DFT results

the reaction CH3C(CH3)OH* → CH3C(CH3)O* + H* on Rh(111) | rev-vdW-DF2 (remark: not checked against measurements) | reaction energy (each species adsorbed separately): -0.29 eV
gaseous V(OH)4⁻, triplet, anion of: tetrahydroxovanadium | ωB97X-D3(BJ) | V-O distance (center to ligand): 1.902 Å | smallest O-V-O angle: 104 degrees | largest O-V-O angle: 121 degrees
CH2OH(a) → HCHO(a) + H(a) on the Ru(10-15) facet | rev-vdW-DF2 (remark: not checked against measurements) | reaction energy (each species adsorbed separately): -0.48 eV
orthorhombic C5 Y4 (Pbam, orthorhombic), at the r2SCAN equilibrium geometry, lattice constants ordered c < a < b | LAK + Boltzmann transport with a constant mean free path (remark: the same calculation in r2SCAN missed its lab check) | apparent carrier density from the size of the mean Hall coefficient at 295 K: 4.58 ×10²² cm⁻³ | Hall mobility at 295 K per nm of mean free path: 0.643 cm²/(V s)